gas-phase reaction SbH2(NEtMe) → SbH + HNEtMe by CCSD(T)//PBE0-D3(BJ) (remark: not checked against measurements) → reaction enthalpy at 298 K 70.5 kJ mol⁻¹
gas-phase reaction Zr(MeCp)2Me(OMe) + H2O → Zr(MeCp)2Me(OH) + MeOH by CCSD(T)//PBE0-D3(BJ) (remark: not checked against measurements) → reaction enthalpy at 298 K 14.9 kJ mol⁻¹
gas-phase reaction InBr3 + HF → InFBr2 + HBr by ωB97M-V//PBE0-D3(BJ) (remark: not checked against measurements) → reaction enthalpy at 298 K 70.5 kJ mol⁻¹, free energy change ΔG for the reaction at 298 K, 1 bar 65 kJ mol⁻¹, free energy change ΔG for the reaction at 500 K, 1 bar 61 kJ mol⁻¹, free energy change ΔG for the reaction at 700 K, 1 bar 57 kJ mol⁻¹
gas-phase reaction Al(N(CH3)2)Br2 → Al(CH3NCH2)Br2 + H by rev-vdW-DF2//PBE0-D3(BJ) (remark: not checked against measurements) → reaction enthalpy at 298 K 374.2 kJ mol⁻¹